According to r²SCAN+D3(BJ)-ATM, sulvanite (VCu3S4) (remark: without LO-TO splitting) has a highest zone-center phonon frequency of 452 cm-1. According to PBE, Si2CO6 (C222) (remark: without LO-TO splitting) has a highest zone-center phonon frequency of 1234 cm-1.